Simulation summary

With LDA, we obtain for hexagonal InS (space group P-6m2) (+3% biaxial strain in the (0001) plane) an E_strain of 13.04 meV per atom and a mean biaxial stress (tension positive) of 2.649 GPa. Calculations on FeB-type TiSi (+3% biaxial strain in the (010) plane) with PBE yield a density of states N(E) averaged over approximately E_F ± 0.2 eV of 0.371 states/eV per atom. With PBE, we obtain for orthorhombic Ta4Cr3Pt5 (space group Amm2) a magnetization M of 0.0 μB per atom. Calculations on CoGa3 (space group P42/mnm) (-1% uniaxial strain along [001]) with PBEsol yield an E_strain of 0.717 meV per atom and a stress along the uniaxial loading direction (positive for tension) of -1.213 GPa. Calculations on orthorhombic WTiSi2 (space group Pmc21) (+0.75% uniaxial strain along [010]) with PBEsol yield a density of states N(E) averaged over approximately E_F ± 0.2 eV of 0.700 states/eV per atom, an E_strain of 0.866 meV per atom and a stress along the uniaxial loading direction (positive for tension) of 2.714 GPa. Calculations on Cr6RuIrN2 (space group P4/mmm) with RPBE yield a density of states N(E) averaged over approximately E_F ± 0.2 eV of 1.266 states/eV per atom. Calculations on AgAuS (space group Cmcm) with LDA (remark: doubtful: the gap is so narrow that the bands may be inverted) yield a direction-averaged hole mass m_h (harmonic mean) of 0.078 m_0. With PBEsol, we obtain for Sn2GeTe3 (space group P-3m1) (+2.4% shear strain between [1-100] and [0001]) an E_strain of 2.991 meV per atom and a tangential stress of 1.379 GPa. Calculations on monoclinic AlP2N3 (space group C2/m) (-1% biaxial strain in the (001) plane) with rev-vdW-DF2 yield a maximum distance from N to its first-shell neighbors of 1.893 Å and an out-of-plane strain normal to (001) of 1.016 %. With r²SCAN+D3(BJ), we obtain for trigonal ordered Hf0.5Zr0.5S2 (space group P3m1) an electron effective mass m* of 0.72 m_0. With PET-OMAD-S+D3(BJ) (machine-learned potential), we obtain for Li2GeS3 (space group Cc) (+2.25% shear strain between [001] and [010]) an E_strain of 0.661 meV per atom and a tangential stress of 0.504 GPa. With PBE+D3(BJ), we obtain for monoclinic LaYC2I2 (space group Cm) (+3.6% biaxial strain in the (001) plane) a density of states N(E) averaged over approximately E_F ± 0.2 eV of 0.315 states/eV per atom, an E_strain of 14.67 meV per atom and a mean biaxial stress (tension positive) of 2.650 GPa. With PBEsol+D3, we obtain for orthorhombic Na2SiO3 (space group Cmc21) (+2.4% biaxial strain in the (010) plane, other dimensions held) an electron effective mass m* of 0.47 m_0. Calculations on a two-dimensional crystal of Bi2Te2Se (-0.75% biaxial strain in its plane) with PBE+rVV10L yield an electron effective mass m* of 0.09 m_0. With r²SCAN, we obtain for double perovskite Ca2TiSiO6 (+4.5% biaxial strain in the (001) plane, other dimensions held) an E_strain of 57.68 meV per atom and a mean biaxial stress (tension positive) of 17.95 GPa. With PBEsol, we obtain for SrGa2 (space group P6/mmm) (-4.5% uniaxial strain along [1-100], other dimensions held) a density of states N(E) averaged over approximately E_F ± 0.2 eV of 0.420 states/eV per atom, an average electron speed at the Fermi level of 5.833 10⁵ m/s and a stress along the uniaxial loading direction (positive for tension) of -6.300 GPa.